Computed values

With DFT (LDA), we obtain for a freestanding sheet of WMoS<sub>4</sub> in Cm (1 layer) an electron affinity (EA) of 4.29 eV.
Calculations on chalcopyrite CuGaSe<sub>2</sub> with PBE0 yield a calculated largest gap near E<sub>F</sub> of 2.223 eV and a calculated gap between the highest occupied and lowest unoccupied levels of 2.223 eV. Experimentally, it has a band gap of 1.68 eV (bulk).
With DFT-PBEsol, we obtain for a TaV<sub>4</sub>(110) slab in C2/m (8.1 Å film) a density of electronic states g(E) within roughly 0.2 eV on either side of the Fermi level of 1.445 states/eV per atom.
With optB88-vdW, we obtain for a sheet of GeSb2S2Te2 in R3m (1 layer) (remark: doubtful) an IP of 5.37 eV.
Calculations on a freestanding sheet of Mo<sub>3</sub>SeS<sub>5</sub> in Cm (2 layers) with HSE06@PBE yield a calculated smallest direct gap of 1.747 eV.
With DFT-PBE, we obtain for N substituting for O (next to 2 Ir and 1 Ru) in HfRu2IrO8 in P2/m (6.25% N) an a-axis length of 4.633 Å, a b of 3.166 Å, a unit-cell edge length c of 9.241 Å, an average of the 3 shortest interatomic distances from the doping site of 1.926 Å and a change in cell volume per atom of 0.108 %.
Calculations on half-Heusler DyNiSb with DFT-r2SCAN yield a net magnetization of 1.66 Bohr magnetons per atom.
Calculations on a (10-10)-oriented film of AuZnGa (about 12 Å thick (on the ordered crystal's own axes), with Ag for the outermost Au) with DFT-PBEsol yield a calculated VBM–CBM gap of 0.00 eV.
Calculations on a (0001)-oriented film of AgCu<sub>3</sub>O<sub>2</sub> (about 12 Å thick (on the ordered crystal's own axes), with S for the outermost O) with HSEsol yield an IP of 6.26 eV.
Calculations on a freestanding sheet of As<sub>2</sub>SSe<sub>2</sub> in Cm (1 layer) with PBE+D3(BJ) yield a cleaving energy of 0.47 J m-2.
Calculations on a V<sub>Ga</sub><sup>0</sup> center (site 1 of 2) in GaAlN<sub>2</sub> in P3m1 (32-atom cell) with DFT (LDA) (remark: doubtful: the moment doesn't fit the electron count, so bands are partly filled on this k-mesh) yield a total spin moment m<sub>s</sub> of the cell of 2.172 μB and a maximum spin magnetic moment on a single atom of 0.507 μB.
With DFT-PBEsol, we obtain for an α-Ta<sub>2</sub>C(11-20) slab (4.6 Å film) a density of electronic states g(E) within roughly 0.2 eV on either side of the Fermi level of 0.790 states/eV per atom.
Calculations on a Ga<sub>3</sub>PAs<sub>2</sub>(100) slab in Imm2 (5.9 Å film) with revPBE+D3(BJ) (remark: doubtful: it includes the strain energy of another functional's geometry) yield a surface energy γ of 1.04 J m-2.
Calculations on a CdMgTe<sub>2</sub>(11-20) slab in P3m1 (6.9 Å film) with HSE06@PBE yield a calculated smallest direct gap of 2.925 eV.
Calculations on Na2CuAgCo4O8 in P-1 with DFT-r2SCAN yield a volume per atom of 9.5 A^3/atom.
With DFT-r2SCAN, we obtain for a TiTaSiGe(100) slab in Pmmn (3.6 Å film) (remark: doubtful: it includes the strain energy of another functional's geometry) a surface energy γ of 1.78 J m-2.
Calculations on a Ga<sub>2</sub>AlAsSb<sub>2</sub>(11-20) slab in P3m1 (8.5 Å film) with DFT-PBEsol yield an IP of 4.80 eV.
With DFT-PBE, we obtain for a (111)-oriented film of Cu (about 10 Å thick) an a-axis length of 2.559 Å, an average nearest-neighbor distance ⟨d<sub>NN</sub>⟩ of 2.559 Å and a distance between the outermost atomic planes of 8.390 Å.
With r2SCAN+rVV10, we obtain for a V<sub>Te</sub><sup>0</sup> center (site 1 of 7) in GeGa<sub>2</sub>Sb<sub>2</sub>Te<sub>7</sub> in P3m1 (36-atom cell) (remark: doubtful: the average over energy may be far from the value at the Fermi level itself, and can even change the other way) a density of electronic states g(E) within roughly 0.4 eV on either side of the Fermi level of 0.299 states/eV per atom.
With DFT-PBE, we obtain for an In<sub>3</sub>Ga<sub>2</sub>As<sub>3</sub>Sb<sub>2</sub>(11-20) slab in R3m (4.4 Å film) an IP of 5.04 eV.
With PET-OMAD-S (machine-learned potential), we obtain for a Se<sub>Pb</sub><sup>0</sup> center (site 1 of 2) in Pb<sub>3</sub>Se<sub>2</sub>Te in Immm (30-atom cell, from the pure elements) an energy of formation of 1.73 eV.
With PBE+D3(BJ), we obtain for AuInTe<sub>2</sub> in P3m1 a density of electronic states g(E) within roughly 0.2 eV on either side of the Fermi level of 0.236 states/eV per atom.
With DFT-PBEsol, we obtain for the (11-20) surface of V2CSi in R-3m (4.3 Å film) a surface energy γ of 2.59 J m-2.
With DFT-PBEsol, we obtain for a (010)-oriented film of NiTi (about 10 Å thick, with Pd for the outermost Ni) a density of electronic states g(E) within roughly 0.2 eV on either side of the Fermi level of 1.293 states/eV per atom.
With DFT-PBEsol, we obtain for YScIn<sub>2</sub>N<sub>4</sub> in Cm (remark: doubtful: it includes the strain energy of another functional's geometry) a formation energy from the elements of -0.87 eV atom⁻¹.
Calculations on a neutral Se vacancy (site 3 of 3) in Mo4SSe3Te4 in Pm (24-atom cell) with r2SCAN+rVV10 (remark: doubtful) yield a total spin moment m<sub>s</sub> of the cell of 0.124 μB and a maximum spin magnetic moment on a single atom of 0.141 μB.
Calculations on a CsI<sub>3</sub>(001) slab in Pnma (15.1 Å film) with DFT-PBE (remark: doubtful: it includes the strain energy of another functional's geometry) yield a surface energy γ of 0.06 J m-2.
Calculations on the (001) surface of rock-salt CsBr in Fm-3m (3.6 Å film) with revPBE+D3(BJ) yield an IP of 5.40 eV. Measurements on CsBr (Pm-3m) find an ionisation energy of 7.29 eV (photoelectric threshold).
Calculations on Sc<sub>3</sub>AlIn<sub>2</sub>N<sub>6</sub> in Cm with DFT-HSE06 (remark: doubtful: it includes the strain energy of another functional's geometry) yield a mixing energy relative to ScInN<sub>2</sub> and ScAlN<sub>2</sub> in the Cm structure of 39.39 meV/atom.
With DFT-PBEsol, we obtain for In<sub>3</sub>GaP<sub>3</sub>As in P1 a calculated VBM–CBM gap of 0.43 eV.
Calculations on Ga<sub>2</sub>AlInO<sub>6</sub> in Cm with mBJ yield a calculated VBM–CBM gap of 4.45 eV.
With DFT-PBE, we obtain for a neutral B interstitial in VPt3 in Pm-3m (32-atom cell) a displacement d<sub>max</sub> of the most displaced host atom of 0.101 Å.